Calculated properties

| Formula | Symmetry | Case | Theory | Result |
|---|---|---|---|---|
| Cu2In | Cmcm | at 2 GPa | r2SCAN | mean atomic volume 15 Å³/atom |
| PtRh3 | Pmm2 | - | PBEsol | ρ(300 K) 13 μΩ·cm |